Calculated properties

r²SCAN run on Ag1 Cs2 H6 Ir1 (P-3m1, trigonal) finished: energy separation ΔE to the next valence band = 0.00 eV
r²SCAN run on RbTiO(PO4) (Pna21) finished: energy separation ΔE to the next valence band = 0.00 eV
r2SCAN+rVV10 run on Cl6 Ge1 Li2 Pb1 (R3, rhombohedral) finished: energy separation ΔE to the next valence band = 0.41 eV
r2SCAN+rVV10 run on Hf(HPO3)2 (P-3m1) finished: energy separation ΔE to the next valence band = 0.28 eV
r²SCAN run on Cl1 N3 Nd6 S4 (Pnma, orthorhombic) finished: energy separation ΔE to the next valence band = 0.00 eV
r²SCAN run on Au3 O6 Sc1 (P-1, triclinic) finished: energy separation ΔE to the next valence band = 0.40 eV
r²SCAN run on Ac1 As1 H1 Li1 (P4/nmm, tetragonal) finished: energy separation ΔE to the next valence band = 0.20 eV
r2SCAN+rVV10 run on Ba1 Br6 Li1 Sc1 (P-31c, trigonal) finished: energy separation ΔE to the next valence band = 0.00 eV
r²SCAN run on H8 N4 Rb1 Y1 (C2/c, monoclinic) finished: energy separation ΔE to the next valence band = 0.00 eV
r2SCAN+rVV10 run on BaYAuTe3 (Pnma) finished: energy separation ΔE to the next valence band = 0.12 eV
r2SCAN+rVV10 run on C4H8BF4N5 (P-1, triclinic) finished: energy separation ΔE to the next valence band = 0.01 eV
r2SCAN+rVV10 run on C11H7N5 (Cc, monoclinic) finished: energy separation ΔE to the next valence band = 0.25 eV
r²SCAN run on zinc zirconate (R-3c, rhombohedral) finished: energy separation ΔE to the next valence band = 0.00 eV
r2SCAN+rVV10 run on Rb2 Sn2 Sr1 Te4 (C2/m, monoclinic) finished: energy separation ΔE to the next valence band = 0.55 eV
r²SCAN run on Rb2VO2F3 (Pnma) finished: energy separation ΔE to the next valence band = 0.00 eV
r2SCAN+rVV10 run on C9H8ClN9O6 (P-1) finished: energy separation ΔE to the next valence band = 0.00 eV